crystal  symmetry  method  result
Rh$_{5}$BaSb$_{2}$  Immm  r²SCAN  Bader volume averaged over Ba sites 23.8 Å³; Bader volume averaged over Rh sites 18.9 Å³; Bader volume averaged over Sb sites 18.5 Å³
AcCaPH$_{2}$  Cmcm  r²SCAN  Bader volume averaged over Ca sites 13.4 Å³; Bader volume averaged over Ac sites 25.1 Å³; Bader volume averaged over P sites 35.4 Å³; Bader volume averaged over H sites 10.3 Å³
Fe$_{6}$ScGe$_{4}$  R$\bar{3}$m  r²SCAN  Bader volume averaged over Sc sites 10.7 Å³; Bader volume averaged over Fe sites 11.7 Å³; Bader volume averaged over Ge sites 17.2 Å³
GaLa$_{2}$Si  P2$_{1}$/m  r²SCAN  Bader volume averaged over La sites 26.2 Å³; Bader volume averaged over Ga sites 26.9 Å³; Bader volume averaged over Si sites 28.9 Å³
monoclinic ReO2  P21/c  r²SCAN  Bader volume averaged over Re sites 10.8 Å³; Bader volume averaged over O sites 10.8 Å³
alpha-Sr  -  r²SCAN  Bader volume averaged over Sr sites 57.1 Å³
Pd$_{6}$NbMg  P4/mmm  r²SCAN  Bader volume averaged over Mg sites 5.5 Å³; Bader volume averaged over Nb sites 12.5 Å³; Bader volume averaged over Pd sites 17.3 Å³
Ti$_{2}$LiO$_{4}$  P2/m  r2SCAN+U  Bader volume averaged over Li sites 3.3 Å³; Bader volume averaged over Ti sites 7.3 Å³; Bader volume averaged over O sites 14.3 Å³
Ga$_{4}$Cu$_{2}$NiY  R$\bar{3}$m  r²SCAN  Bader volume averaged over Y sites 16.6 Å³; Bader volume averaged over Ni sites 12.7 Å³; Bader volume averaged over Cu sites 14.4 Å³; Bader volume averaged over Ga sites 16.6 Å³
Ca2CuZn  P4/mmm  r²SCAN  Bader volume averaged over Ca sites 15.1 Å³; Bader volume averaged over Cu sites 30.9 Å³; Bader volume averaged over Zn sites 31.7 Å³
SrRh2Sb2  I4/mmm  r²SCAN  Bader volume averaged over Sr sites 19.4 Å³; Bader volume averaged over Rh sites 21.5 Å³; Bader volume averaged over Sb sites 25.9 Å³
VPaFe$_{2}$O$_{8}$  I$\bar{4}$m2  r2SCAN+U  Bader volume averaged over Fe sites 9.7 Å³; Bader volume averaged over Pa sites 14.8 Å³; Bader volume averaged over V sites 6.7 Å³; Bader volume averaged over O sites 12.9 Å³
In$_{2}$NiMg$_{6}$  P$\bar{6}$2m  r²SCAN  Bader volume averaged over Mg sites 8.0 Å³; Bader volume averaged over Ni sites 45.2 Å³; Bader volume averaged over In sites 46.1 Å³
RhNi$_{2}$Zr$_{5}$  I4/mcm  r²SCAN  Bader volume averaged over Zr sites 16.5 Å³; Bader volume averaged over Ni sites 19.2 Å³; Bader volume averaged over Rh sites 27.9 Å³
La$_{3}$Si$_{2}$O$_{8}$Cl  C2/c  r²SCAN  Bader volume averaged over La sites 18.3 Å³; Bader volume averaged over Si sites 2.8 Å³; Bader volume averaged over O sites 14.7 Å³; Bader volume averaged over Cl sites 30.1 Å³
Hg$_{3}$OCl$_{2}$  P$\bar{1}$  r2SCAN+rVV10  Bader volume averaged over Hg sites 25.7 Å³; Bader volume averaged over O sites 13.3 Å³; Bader volume averaged over Cl sites 28.9 Å³